## magnesium hydroxide (R-3m)
r2SCAN+rVV10 results
energy of formation: -1.89 eV per atom
observed: Mg(OH)2 (trigonal, P-3m1): formation enthalpy -925 kJ/mol

## MoS2, doped with 10^19 cm⁻³ Nb, grown at 700 °C with anion share 0
VASP (PBEsol with hybrid band edges) results
log10 of the holes per cm³: 17.83
supersaturation: -0.0843 eV